[DFT (PBEsol)] LaAlO3 (space group Imma) (remark: doubtful): directionally averaged hole effective mass (harmonic mean) = 1.545 m_e
[DFT-LDA] CdZnS2 (space group P63mc), +1% biaxial strain in the (10-10) plane: directionally averaged hole effective mass (harmonic mean) = 0.382 m_e, strain-induced change in total energy = 1.480 meV per atom, average of the two in-plane principal stresses (tension taken as positive) = 1.097 GPa
[GLLB-SC] K2GeAs2 (space group Ibam): directionally averaged hole effective mass (harmonic mean) = 1.246 m_e
[revTPSS] Sn3Si3N8 (space group Pm), +1.2% biaxial strain in the (010) plane (remark: doubtful): directionally averaged hole effective mass (harmonic mean) = 1.898 m_e
[PBE+D3(BJ)] ordered In0.25Ga0.75Se (space group P3m1): directionally averaged hole effective mass (harmonic mean) = 0.187 m_e
[PBE+D3] AuLiBrI (space group P3m1): directionally averaged hole effective mass (harmonic mean) = 0.797 m_e
[PBE+D3(BJ)] ordered Mg0.5Zn0.5Cl2 (space group C2/m), (100) plane strained biaxially by +3.6%, remaining dimensions unchanged (remark: doubtful): directionally averaged hole effective mass (harmonic mean) = 1.367 m_e
[GLLB-SC] Sr2SnS4 (space group Ama2), -2% uniaxial strain along [100] (remark: doubtful): directionally averaged hole effective mass (harmonic mean) = 1.012 m_e
[r2SCAN+rVV10] SbFeO3 (space group R3m), +1.5% uniaxial strain along [0001]: directionally averaged hole effective mass (harmonic mean) = 1.396 m_e, largest local spin magnetic moment μ_spin = 3.979 μB
[DFT (PBEsol)] SnBrI, sheet: directionally averaged hole effective mass (harmonic mean) = 1.059 m_e, mean 2D Young's modulus = 15.33 N/m
[DFT (r2SCAN)] W2MoS6, atomically thin sheet, uniaxial strain εxx = +4.8%, x ∥ shortest lattice vector: directionally averaged hole effective mass (harmonic mean) = 1.973 m_e
[DFT (PBEsol)] Ba2ZrSnO6 (space group P4/mmm) (remark: doubtful): directionally averaged hole effective mass (harmonic mean) = 1.311 m_e
[PBE+U] La2PbSnO6 (space group R-3): directionally averaged hole effective mass (harmonic mean) = 1.886 m_e, G_VRH = 40.13 GPa, isotropic Young's modulus in the Voigt–Reuss–Hill (VRH) scheme = 104.0 GPa, c11 = 181.3 GPa, c12 = 90.21 GPa
[optB88-vdW] LuMgAlC2 (space group P-4m2): directionally averaged hole effective mass (harmonic mean) = 0.697 m_e
[DFT-LDA] Ge7Si3 (space group R3m), at 0.5 GPa: directionally averaged hole effective mass (harmonic mean) = 0.119 m_e
[optB88-vdW] ordered Ba0.75Sr0.25O (space group Pm-3m), +3% uniaxial deformation along [001]: directionally averaged hole effective mass (harmonic mean) = 0.930 m_e, strain-induced change in total energy = 6.759 meV per atom, uniaxial stress (tension positive) = 3.325 GPa
[DFT-LDA] GaAl3N4 (space group Pm), -1% biaxial strain in the (010) plane: directionally averaged hole effective mass (harmonic mean) = 0.636 m_e
[DFT (PBEsol)] Pb4Nb2O9 (space group P-3m1), at 8 GPa: directionally averaged hole effective mass (harmonic mean) = 1.601 m_e
[LAK] GaAlAsSb (space group Pm): directionally averaged hole effective mass (harmonic mean) = 0.174 m_e
[GFN1-xTB (tight binding)] SnSi5C6 (space group P3m1), -1% uniaxial deformation along [1-100]: directionally averaged hole effective mass (harmonic mean) = 1.161 m_e, strain-induced change in total energy = 1.272 meV per atom, uniaxial stress (tension positive) = -3.524 GPa
[DFT (PBE)] TiSiN2O (space group Cc) (remark: doubtful): directionally averaged hole effective mass (harmonic mean) = 2.265 m_e
[r2SCAN+rVV10] NaLaW2O8 (space group I-4), +2% uniaxial strain along [001]: directionally averaged hole effective mass (harmonic mean) = 2.513 m_e
[DFT-LDA] vacancy-ordered double perovskite Cs2PtCl6 (space group Fm-3m), +1% uniaxial strain along [111]: directionally averaged hole effective mass (harmonic mean) = 3.252 m_e
[DFT-LDA] AlInO3 (space group R3c): directionally averaged hole effective mass (harmonic mean) = 2.625 m_e